## AlN [P42/mnm]
RPA@r2SCAN results
energy difference ΔE with respect to the wurtzite phase: 36.36 meV/atom

## rock salt beryllium monosulfide
RPA@r2SCAN results
energy difference ΔE with respect to the wurtzite phase: 608.0 meV/atom

## rock-salt LaN [Fm-3m]
rSCAN results
remark: doubtful: it includes the strain energy of another functional's geometry
energy difference ΔE with respect to the wurtzite phase: -14.59 meV/atom

## NiAs-type MgSe [P63/mmc]
RPA@r2SCAN results
energy difference ΔE with respect to the wurtzite phase: 5.33 meV/atom